First-principles data

a Si vacancy with added H near the interface of SiO2 on Si(001) (model 3) (3.4 Å into the Si from interface 1) was studied in DFT-r2SCAN (remark: one site in one model; includes a wider rearrangement of the stack; not checked against measurements), where its binding energy Eb vs. H_i located 8.3 Å into the Si (EF at the Si CBM, positive = bound) equals 2.19 eV.